Simulation summary

[hybrid DFT (HSE06)] Na2LiF3 (#71): calculated bandgap energy = 9.13 eV
[hybrid DFT (HSE06)] CsAgBiF6 (#1): calculated bandgap energy = 2.84 eV
[DFT (r2SCAN)] Hf2Co12Si7 (#174): calculated bandgap energy = 0.00 eV
[DFT (r2SCAN)] V7Zn (#166): calculated bandgap energy = 0.00 eV